DFT results

- single Co adatom at a close-packed step of Mo(110): transition-state theory on RPBE with r²SCAN+rVV10's prefactor (remark: the same calculation in r2SCAN+rVV10 missed its lab check on barriers; functionals disagree on its spin) hopping rate per path for step descent at 25 °C 0.0099 s⁻¹, hopping rate per path for step descent at 100 °C 8.0 s⁻¹, hopping rate per path for step descent at 250 °C 17000 s⁻¹, hopping rate per path for step descent at 400 °C 1.2e+06 s⁻¹
- single Ni adatom at a step along the close-packed direction of Ni(100): transition-state theory on RPBE (remark: the same calculation in r2SCAN+rVV10 missed its lab check on barriers) hopping rate per path for step descent at 25 °C 0.00016 s⁻¹, hopping rate per path for step descent at 100 °C 0.32 s⁻¹, hopping rate per path for step descent at 250 °C 1800 s⁻¹, hopping rate per path for step descent at 400 °C 220000 s⁻¹
- single Pt adatom at a close-packed step of V(110): transition-state theory on RPBE with PBEsol's prefactor (remark: the same calculation in r2SCAN+rVV10 missed its lab check on barriers; the program warned about an electronic state) hopping rate per path for step descent at 25 °C 3.3e-08 s⁻¹, hopping rate per path for step descent at 100 °C 0.00029 s⁻¹, hopping rate per path for step descent at 250 °C 9.3 s⁻¹, hopping rate per path for step descent at 400 °C 2900 s⁻¹
- isolated Mo adatom at the B-type step (triangular microfacet) on Ag(111): transition-state theory on PBEsol with r²SCAN+rVV10's prefactor (remark: the same calculation in r2SCAN+rVV10 missed its lab check on barriers; the adatom is metastable, as it's lower once it enters or rearranges the surface) hopping rate per path for step descent at 25 °C 1300 s⁻¹, hopping rate per path for step descent at 100 °C 84000 s⁻¹, hopping rate per path for step descent at 250 °C 9.8e+06 s⁻¹, hopping rate per path for step descent at 400 °C 1.4e+08 s⁻¹
- isolated Sb adatom at the B-type step (triangular microfacet) on Al(111): transition-state theory on RPBE with r²SCAN+rVV10's prefactor (remark: the same calculation in r2SCAN+rVV10 missed its lab check on barriers) hopping rate per path for step descent at 25 °C 520000 s⁻¹, hopping rate per path for step descent at 100 °C 1.1e+07 s⁻¹, hopping rate per path for step descent at 250 °C 3.4e+08 s⁻¹, hopping rate per path for step descent at 400 °C 2.3e+09 s⁻¹
- single Cu adatom at a square-microfacet (A-type) step on the Mg(0001) surface: transition-state theory on RPBE with r²SCAN+rVV10's prefactor (remark: the same calculation in r2SCAN+rVV10 missed its lab check on barriers; the adatom is metastable, as it's lower once it enters or rearranges the surface) hopping rate per path for step descent at 25 °C 7.5e+08 s⁻¹, hopping rate per path for step descent at 100 °C 3.8e+09 s⁻¹, hopping rate per path for step descent at 250 °C 2.5e+10 s⁻¹, hopping rate per path for step descent at 400 °C 6.9e+10 s⁻¹
- isolated Ru adatom at the B-type step (triangular microfacet) on Pd(111): transition-state theory on RPBE with PBEsol's prefactor (remark: the same calculation in r2SCAN+rVV10 missed its lab check on barriers; the adatom is metastable, as it's lower once it enters or rearranges the surface; the slab's magnetism may be an artefact) hopping rate per path for step descent at 25 °C 970 s⁻¹, hopping rate per path for step descent at 100 °C 74000 s⁻¹, hopping rate per path for step descent at 250 °C 1e+07 s⁻¹, hopping rate per path for step descent at 400 °C 1.6e+08 s⁻¹
- single Ta adatom at a close-packed step of fcc Co(100): transition-state theory on RPBE (remark: the same calculation in r2SCAN+rVV10 missed its lab check on barriers; the adatom is metastable, as it's lower once it enters or rearranges the surface) hopping rate per path for step descent at 25 °C 1.1e-12 s⁻¹, hopping rate per path for step descent at 100 °C 7.9e-08 s⁻¹, hopping rate per path for step descent at 250 °C 0.028 s⁻¹, hopping rate per path for step descent at 400 °C 33 s⁻¹
- single Au adatom at a close-packed step of W(110): transition-state theory on PBEsol with r²SCAN+rVV10's prefactor (remark: the same calculation in r2SCAN+rVV10 missed its lab check on barriers) hopping rate per path for step descent at 25 °C 3.6e+07 s⁻¹, hopping rate per path for step descent at 100 °C 2.8e+08 s⁻¹, hopping rate per path for step descent at 250 °C 2.9e+09 s⁻¹, hopping rate per path for step descent at 400 °C 1.1e+10 s⁻¹
- isolated W adatom at the B-type step (triangular microfacet) on Ir(111): transition-state theory on RPBE with r²SCAN+rVV10's prefactor (remark: the same calculation in r2SCAN+rVV10 missed its lab check on barriers; the search for paths was incomplete; the adatom is metastable, as it's lower once it enters or rearranges the surface; a saddle lies slightly off the traced path) hopping rate per path for step descent at 25 °C 350 s⁻¹, hopping rate per path for step descent at 100 °C 33000 s⁻¹, hopping rate per path for step descent at 250 °C 6e+06 s⁻¹, hopping rate per path for step descent at 400 °C 1.1e+08 s⁻¹
- isolated Sn adatom at the B-type step (triangular microfacet) on Rh(111): transition-state theory on RPBE with PBEsol's prefactor (remark: the same calculation in r2SCAN+rVV10 missed its lab check on barriers) hopping rate per path for step descent at 25 °C 8000 s⁻¹, hopping rate per path for step descent at 100 °C 350000 s⁻¹, hopping rate per path for step descent at 250 °C 2.7e+07 s⁻¹, hopping rate per path for step descent at 400 °C 2.9e+08 s⁻¹
- isolated Ag adatom at the B-type step (triangular microfacet) on Zn(0001): transition-state theory on RPBE with r²SCAN+rVV10's prefactor (remark: the same calculation in r2SCAN+rVV10 missed its lab check on barriers; only a scale, as the barrier is under 3 kT) hopping rate per path for step descent at 25 °C 5e+11 s⁻¹, hopping rate per path for step descent at 100 °C 6.3e+11 s⁻¹, hopping rate per path for step descent at 250 °C 8.2e+11 s⁻¹, hopping rate per path for step descent at 400 °C 9.4e+11 s⁻¹
- single Zr adatom at a square-microfacet (A-type) step on the Hf(0001) surface: transition-state theory on PBEsol (remark: the same calculation in r2SCAN+rVV10 missed its lab check on barriers; the prefactor is assumed, and may be tenfold off) hopping rate per path for step descent at 25 °C 1.4e-17 s⁻¹, hopping rate per path for step descent at 100 °C 1.1e-11 s⁻¹, hopping rate per path for step descent at 250 °C 6e-05 s⁻¹, hopping rate per path for step descent at 400 °C 0.32 s⁻¹
- a single Hf adatom at a close-packed step of Cu(100): transition-state theory on r²SCAN+rVV10 (remark: this method missed its lab check on barriers; the adatom is metastable, as it's lower once it enters or rearranges the surface) hopping rate per path for step descent at 25 °C 2.1e-11 s⁻¹, hopping rate per path for step descent at 100 °C 9e-07 s⁻¹, hopping rate per path for step descent at 250 °C 0.18 s⁻¹, hopping rate per path for step descent at 400 °C 150 s⁻¹
- a single Ru adatom at an A step (with a square microfacet) of Re(0001): transition-state theory on PBEsol with r²SCAN+rVV10's prefactor (remark: the same calculation in r2SCAN+rVV10 missed its lab check on barriers) hopping rate per path for step descent at 25 °C 8.5e-08 s⁻¹, hopping rate per path for step descent at 100 °C 0.00078 s⁻¹, hopping rate per path for step descent at 250 °C 25 s⁻¹, hopping rate per path for step descent at 400 °C 8100 s⁻¹